Computed values

SevenNet-l3i5 (machine-learned potential) gives ordered PbZr<sub>0.5</sub>Ti<sub>0.5</sub>O<sub>3</sub> in Cm, monoclinic a lowest optical phonon at the zone centre (negative if imaginary) of 22.86 cm⁻¹.